DFT results

r2SCAN gives Sc6As2P3S (C2/m) an interband imaginary permittivity ε″ at 0.5 eV of 1.1, an interband imaginary permittivity ε″ at 0.75 eV of 1.9, an interband imaginary permittivity ε″ at 1 eV of 3.9, an interband imaginary permittivity ε″ at 1.25 eV of 7.7, an interband imaginary permittivity ε″ at 1.5 eV of 9.3 and an interband imaginary permittivity ε″ at 2 eV of 11.

r2SCAN predicts that Cu2AuAsSe4 (I-42m) has an interband imaginary permittivity ε″ at 0.5 eV of 36, an interband imaginary permittivity ε″ at 0.75 eV of 30, an interband imaginary permittivity ε″ at 1 eV of 12, an interband imaginary permittivity ε″ at 1.25 eV of 7.3, an interband imaginary permittivity ε″ at 1.5 eV of 6.0 and an interband imaginary permittivity ε″ at 2 eV of 8.7.

r2SCAN gives FePdPtAu (P4mm) an interband imaginary permittivity ε″ at 0.5 eV of 52, an interband imaginary permittivity ε″ at 0.75 eV of 40, an interband imaginary permittivity ε″ at 1 eV of 30, an interband imaginary permittivity ε″ at 1.25 eV of 28, an interband imaginary permittivity ε″ at 1.5 eV of 27 and an interband imaginary permittivity ε″ at 2 eV of 24.

r2SCAN predicts that LaPtGeSi2 (I4mm) has an interband imaginary permittivity ε″ at 0.5 eV of 30, an interband imaginary permittivity ε″ at 0.75 eV of 36, an interband imaginary permittivity ε″ at 1 eV of 22, an interband imaginary permittivity ε″ at 1.25 eV of 20, an interband imaginary permittivity ε″ at 1.5 eV of 24 and an interband imaginary permittivity ε″ at 2 eV of 24.

r2SCAN+rVV10 predicts that YGeBi (Cmcm) has an interband imaginary permittivity ε″ at 3 eV of 16 and an interband imaginary permittivity ε″ at 5 eV of 7.7.

r2SCAN gives YbHg (Pm-3m) an interband imaginary permittivity ε″ at 0.5 eV of 87, an interband imaginary permittivity ε″ at 0.75 eV of 71, an interband imaginary permittivity ε″ at 1 eV of 34, an interband imaginary permittivity ε″ at 1.25 eV of 27, an interband imaginary permittivity ε″ at 1.5 eV of 14 and an interband imaginary permittivity ε″ at 2 eV of 12.

r2SCAN predicts that SrYRh2 (P4/mmm) has an interband imaginary permittivity ε″ at 0.5 eV of 25, an interband imaginary permittivity ε″ at 0.75 eV of 37, an interband imaginary permittivity ε″ at 1 eV of 29, an interband imaginary permittivity ε″ at 1.25 eV of 16, an interband imaginary permittivity ε″ at 1.5 eV of 11 and an interband imaginary permittivity ε″ at 2 eV of 9.3.

r2SCAN predicts that GdMgAg2 (Fm-3m) has an interband imaginary permittivity ε″ at 0.5 eV of 72, an interband imaginary permittivity ε″ at 0.75 eV of 34, an interband imaginary permittivity ε″ at 1 eV of 19, an interband imaginary permittivity ε″ at 1.25 eV of 15, an interband imaginary permittivity ε″ at 1.5 eV of 13 and an interband imaginary permittivity ε″ at 2 eV of 8.8.

r2SCAN predicts that Hf3IrPd2Al3 (P-62m) has an interband imaginary permittivity ε″ at 0.5 eV of 36, an interband imaginary permittivity ε″ at 0.75 eV of 43, an interband imaginary permittivity ε″ at 1 eV of 27, an interband imaginary permittivity ε″ at 1.25 eV of 19, an interband imaginary permittivity ε″ at 1.5 eV of 21 and an interband imaginary permittivity ε″ at 2 eV of 26.

r2SCAN predicts that MgAgSn2 (P4/mmm) has an interband imaginary permittivity ε″ at 3 eV of 11 and an interband imaginary permittivity ε″ at 5 eV of 3.0.

r2SCAN gives BaPdZnIn (R3m) an interband imaginary permittivity ε″ at 0.5 eV of 61, an interband imaginary permittivity ε″ at 0.75 eV of 39, an interband imaginary permittivity ε″ at 1 eV of 23, an interband imaginary permittivity ε″ at 1.25 eV of 21, an interband imaginary permittivity ε″ at 1.5 eV of 18 and an interband imaginary permittivity ε″ at 2 eV of 9.2.

r2SCAN predicts that Ru3Al2Ge (Cmmm) has an interband imaginary permittivity ε″ at 0.5 eV of 37, an interband imaginary permittivity ε″ at 0.75 eV of 10, an interband imaginary permittivity ε″ at 1 eV of 4.4, an interband imaginary permittivity ε″ at 1.25 eV of 2.9, an interband imaginary permittivity ε″ at 1.5 eV of 2.3 and an interband imaginary permittivity ε″ at 2 eV of 4.4.

r2SCAN predicts that V5Cr (Cmmm) has an interband imaginary permittivity ε″ at 0.5 eV of 77, an interband imaginary permittivity ε″ at 0.75 eV of 37, an interband imaginary permittivity ε″ at 1 eV of 21, an interband imaginary permittivity ε″ at 1.25 eV of 19, an interband imaginary permittivity ε″ at 1.5 eV of 21 and an interband imaginary permittivity ε″ at 2 eV of 24.

r2SCAN gives IrPt (R-3m) an interband imaginary permittivity ε″ at 0.5 eV of 168, an interband imaginary permittivity ε″ at 0.75 eV of 124, an interband imaginary permittivity ε″ at 1 eV of 89, an interband imaginary permittivity ε″ at 1.25 eV of 50, an interband imaginary permittivity ε″ at 1.5 eV of 35 and an interband imaginary permittivity ε″ at 2 eV of 26.

r2SCAN+rVV10 predicts that La4GeAs2S (P2/m) has an interband imaginary permittivity ε″ at 0.5 eV of 24, an interband imaginary permittivity ε″ at 0.75 eV of 18, an interband imaginary permittivity ε″ at 1 eV of 12, an interband imaginary permittivity ε″ at 1.25 eV of 9.7, an interband imaginary permittivity ε″ at 1.5 eV of 8.9 and an interband imaginary permittivity ε″ at 2 eV of 7.8.

r2SCAN predicts that Pt2Ge3 (P21/m) has an interband imaginary permittivity ε″ at 0.5 eV of 48, an interband imaginary permittivity ε″ at 0.75 eV of 38, an interband imaginary permittivity ε″ at 1 eV of 39, an interband imaginary permittivity ε″ at 1.25 eV of 31, an interband imaginary permittivity ε″ at 1.5 eV of 28 and an interband imaginary permittivity ε″ at 2 eV of 20.